Computed values

Formula, Space group, Method, Remark, Formation enthalpy [eV atom⁻¹], experiment
Cd4SSe3, Cm, LDA, -, -0.56, -
zinc germanium dinitride, R3m, r2SCAN, -, -0.13, -
HfVN2, P3m1, vdW-DF-cx, doubtful: it includes the strain energy of another functional's geometry, -1.74, -
Ba₃HfTi₂O₉, Pmm2, MACE-MPA-0 (machine-learned potential), -, -3.32, -
beryllium silicon nitride, P-6m2, PET-MAD-S 1.6 (machine-learned potential), -, -0.26, -
cadmium monoxide, P6₃mc, PBE, doubtful: it includes the strain energy of another functional's geometry, -0.97, "CdO (monteponite, Fm-3m): formation enthalpy -258.2 kJ/mol"
Mg3Zr3Tl2, Amm2, LDA, -, -0.10, -
fluorite cadmium difluoride, Fm-3m, PBEsol, -, -2.16, "formation enthalpy -700.4 kJ/mol (C1 (fluorite), 298.15 K)"
zirconium orthogermanate, Cmmm, revPBE, -, -2.25, -
V₃Re₂C, P4₁32, PBE, -, -0.19, -
CuHV2O6, R3, vdW-DF-C09, -, -1.90, -
SiSn, I-4m2, r2SCAN, -, 0.47, -